[r2SCAN meta-GGA] YTiSbO6 [Pna21], temperature: 300: phonon thermal conductivity along the c axis at room temperature from r2SCAN Boltzmann transport calculations = 9.78 W m-1 K-1
[HSE06 hybrid DFT] thallium indium fluoride TlInF6 [R-3, rhombohedral] (remark: or more): minimum vertical separation between the two lowest conduction bands near the CBM (HSE06) = 3 eV, HSE06 minimum same-k energy spacing from the lowest conduction band to the next near the conduction band minimum (up to 5 eV) = 5.00 eV
[r2SCAN meta-GGA] yttrium scandium selenide YSc6Se8 [Immm, orthorhombic]: heat of formation = -1.9 eV per atom
[r2SCAN meta-GGA] Be2Si2C3 [I-4m2, tetragonal]: volume per atom = 9 Å3/atom
[r2SCAN+rVV10] C11H9BN2F4 [P1, triclinic]: K_0 = 10 GPa
[r2SCAN meta-GGA] Ra2SiO4(100) slab [Pnma, orthorhombic]: E_surf = 0.8 J m⁻²
[r2SCAN0] lanthanum(III) tungstate (La2W3O12) [Pbcn, orthorhombic]: electronic dielectric constant = 2.43, wavenumber of the lowest optical phonon at the Γ point = 26 cm-1, maximum phonon frequency ω_max at Γ (with NAC) = 1042 cm-1
[r2SCAN meta-GGA] strontium hafnate (SrHfO3) [R-3c, rhombohedral]: r2SCAN-calculated ε_inf = 4.08